Simulation summary

C2H9N4O5P (P-1) by r2SCAN+rVV10 → B/G ratio 3.00, longitudinal sound velocity 4.19 km/s, transverse elastic wave velocity vt 2.01 km/s, Debye-averaged speed of sound 2.27 km/s, Debye temperature θD 322 K, theoretical minimum κL 1.0 W/m-K
DyNi4Au (F-43m) by DFT (r2SCAN) → DOS at EF 0.82 per eV per atom
TaPd5Pt6 (Immm, no. 71) by DFT (r2SCAN) → first-neighbor distance r(Pd–Pt) 2.74 angstrom, first-neighbor distance r(Ta–Pt) 2.74 angstrom, closest Pd–Pd contact distance 2.75 angstrom
BaMnPF (P4/nmm, no. 129) by DFT (r2SCAN) → mean atoms-in-molecules (AIM) charge on Ba 1.56 e, mean atoms-in-molecules (AIM) charge on Mn 0.85 e, mean atoms-in-molecules (AIM) charge on P -1.56 e, mean atoms-in-molecules (AIM) charge on F -0.85 e
Sr5AgGa2 (I4/mcm, no. 140) by DFT (r2SCAN) → DOS at EF 0.67 per eV per atom
Ti3AsN (Cmcm) by DFT (r2SCAN) → number of electrons in occupied 2p states per N atom 4.2, mean energy of the filled nitrogen 2p states measured from the Fermi level -5.38 eV
K2ThPuSe4 (P2/m, no. 10) by r2SCAN+rVV10 → magnetic moment per atom 0.0 μ_B/atom
GePH (Cmc2_1, no. 36) by r2SCAN+rVV10 → electron effective mass m* (in-plane) 0.24 mₑ, me* (DOS) 0.31 mₑ, CB effective density of states at 300 K 4.4e+18 per cm³, energy offset of the second conduction band from the first 1.52 eV, valence-band hole effective mass 0.81 mₑ, hole effective mass parallel to the layers 0.73 mₑ